| Formula | Symmetry | Case | Method | Result |
|---|---|---|---|---|
| Th2Ag | I4/mcm, tetragonal | at the lattice parameters of Th2In | PBEsol | frequency of the lowest Γ-point optical mode (negative values denote imaginary frequencies) 45.50 1/cm |
| RuIrGeSi | P4mm, tetragonal | -1% equibiaxial strain in (001) | r2SCAN | mean atomic volume 13.3 Å3/atom |